Formula, Space group, Case, Theory, Result
TiNbO₄, I4̄m2, -, GGA-PBE, density of states within about 0.2 eV of the Fermi energy 0.568 states/eV per atom; spin polarization P close to the Fermi level 58.99 %; highest spin moment of any atom 0.311 μ_B
rock-salt BaTe, Fm-3m, "(110) surface, 17.5 Å film", HSE06@PBE, calculated band gap E_g 2.0 eV
Ga₃P₂As, I4̄m2, -, PET-MAD-S 1.6 (machine-learned potential), volume 21 A^3/atom
Al₄P₃As, R3m, "(112̄0) face, 3.9 Å film", DFT-LDA, electron affinity (EA) 3.9 eV
InAlN2, Pna21, "(100) surface, 11.5 Å film", HSE06@PBE, valence band maximum below the vacuum level 6.1 eV
Nb₃VC₂N₂, P3m1, "C-site Cl (next to 3 Nb and 3 V), 12.5% Cl", GGA-PBEsol, density of states within about 0.4 eV of the Fermi energy 0.416 states/eV per atom
WSeTe, R3m, -, B3LYP, calculated minimum direct energy gap 2.343 eV
HfZrS₃Te, P3m1, -, PBE+D3(BJ), heat of formation -1.5 eV/atom